formula  space group  theory  frequency of the lowest Γ-point optical mode (negative values denote imaginary frequencies) [1/cm]
rhombohedral Cd3Hg2S4Se  R3m, rhombohedral  Stillinger-Weber (force field)  36.91